DFT results

Task: estimate the transition-state theory with Eckart tunneling on ωB97M-V//ωB97X-D3(BJ) result for the gas-phase abstraction Ga(C2H5)3 + Br → Ga(C2H4)(C2H5)2 + HBr (remark: the pair may be trapped as a complex).
Answer: log10 of the bimolecular rate constant in cm³/(molecule·s) at 100 °C (high-pressure limit) -13.9, log10 of the bimolecular rate constant in cm³/(molecule·s) at 200 °C (high-pressure limit) -13.5, log10 of the bimolecular rate constant in cm³/(molecule·s) at 300 °C (high-pressure limit) -13.2 and log10 of the bimolecular rate constant in cm³/(molecule·s) at 400 °C (high-pressure limit) -12.9

Q: What does transition-state theory with Eckart tunneling on PW6B95-D3(BJ)//ωB97X-D3(BJ) give for the gas-phase oxygen transfer Rh(acac) + N2O → RhO(acac) + N2 (acac: acetylacetonate) (remark: the same calculation in ωB97M-V missed its lab check on rates; a ground state's spin is unsure; a lower saddle may exist; a far lower saddle may exist)?
A: The log10 of the bimolecular rate constant in cm³/(molecule·s) at 100 °C (high-pressure limit) is -15.0, the log10 of the bimolecular rate constant in cm³/(molecule·s) at 200 °C (high-pressure limit) is -14.7, the log10 of the bimolecular rate constant in cm³/(molecule·s) at 300 °C (high-pressure limit) is -14.6 and the log10 of the bimolecular rate constant in cm³/(molecule·s) at 400 °C (high-pressure limit) is -14.4.